Calculated properties

NbSi2C3 (space group I-4m2) / LDA / atomic volume 11.4 Å³/atom
Zn2AlPN4 (space group I-4) / PBEsol / CBM effective mass 0.35 m0
LaLuScMg₃ (space group I4/mmm, tetragonal) / r2SCAN / calculated density 4.468 g/cc / average nearest-neighbor distance ⟨dNN⟩ 3.216 Å / a 5.264 Å / unit-cell parameter c 23.16 Å / average first-shell bond length around the Mg site 3.433 Å
Mg₂BrI₃ (space group Pm, monoclinic) / MACE-MPA-0+D3(BJ) (machine-learned potential) / lowest optical-branch frequency at the BZ center (negative for an imaginary mode) 61.94 cm-1
Sr₂BeN₂ (space group I4/mmm, tetragonal) / HSE06 / calculated band gap Eg 1.84 eV
beta-barium hexafluorozirconate, under biaxial strain of +3% in the (001) plane, other dimensions fixed / DD-r2SCANH / calculated lowest direct bandgap 11.88 eV
NbNi5 (space group F-43m), at 2 GPa / r2SCAN+rVV10 / atomic volume 11.5 Å³/atom
MgZnGeSe₄ (space group I-4, tetragonal) / DD-PBE0 / calculated band gap Eg 2.45 eV
SbF3 (space group Ama2), at 1 GPa / PET-OMAD-S+D3(BJ) (machine-learned potential) / lowest optical-branch frequency at the BZ center (negative for an imaginary mode) 73.65 cm-1
In₃AlP₃As (space group R3m, rhombohedral) / PBEsol / ΔHf -0.28 eV/atom
LaPt2Al3 (space group P6/mmm) / r2SCAN+SOC / N(E) within ~0.2 eV of EF 0.529 states/eV per atom
double perovskite strontium aluminum tantalate (space group Fm-3m, cubic), under biaxial strain of +3% in the (110) plane, other dimensions fixed / optB88-vdW / E_strained − E_unstrained 26.88 meV/atom / half-trace of the in-plane stress tensor (compression negative) 11.15 GPa
BaCaPtO₃ (space group C2/m, monoclinic), at the lattice parameters of BaSrPtO₃ / HSE06 / calculated band gap Eg 2.27 eV
Sr₃Se₂Te (space group P-3m1, trigonal) / PBEsol / hole effective mass mh* harmonically averaged over directions 0.416 m0 / G_Hill 26.35 GPa / E_Hill 65.27 GPa / C11 74.38 GPa / C12 21.25 GPa
Be₂Hg₄Se₅Te (space group P3m1, trigonal) / PET-OMAD-S (machine-learned potential) / bulk modulus 51 GPa
Sr₃FeCu₂O₆ (space group C2/m, monoclinic), at the lattice parameters of Ca₃FeCu₂O₆ / LDA+SOC / N(E) within ~0.4 eV of EF 0.274 states/eV per atom / largest atomic spin magnetic moment 2.492 Bohr magnetons / largest orbital moment magnitude on any atom 0.069 Bohr magnetons